First-principles data

When a C atom (bonded to 3 H and C) of intact adsorbed EtSH on AlN(0001) surface with three F atoms per four surface Al atoms (surface coverage 1.00 nm⁻²) is calculated with r2SCAN on r2SCAN+rVV10 geometries (remark: the slab has an unscreened polarization field; a bond of the surface opens), the ground-state QTAIM charge of C is -0.23 e, the Q_Bader of C (final state, incl. core-hole charge) is -1.20 e and the Bader electron gain ΔN of the adsorbate in response to core ionization (overestimates the transferred charge) is 0.17.
When a C atom (in CH3; bonded to 3 H, and to O of the surface) of reacted AlMe2(OiPr) (split into C4H10AlO (on Cu and O) and CH3 (on O)) on Cu2O(111) (clean surface) (surface coverage 0.81 nm⁻²) is calculated with r2SCAN on r2SCAN+rVV10 geometries (remark: another termination may be more stable; the surface is metastable, as it has a lower form; includes a rearrangement of the slab; other products may be lower), the ground-state QTAIM charge of C is 0.46 e.